[r2SCAN+rVV10] amorphous Si3N4 with 4.3 NH2 and 4.3 NH per 100 Å² of surface, diethyl disulfide adsorbed, slab cell with a surface area of 1.16 nm² (remark: one patch of a glass that a learned potential made; the slab has a lower form): shortest adsorbate–surface S–H distance (S of the adsorbate, H of the surface) = 2.51 Å, net charge of the adsorbed molecule by Bader charge analysis = 0.01 e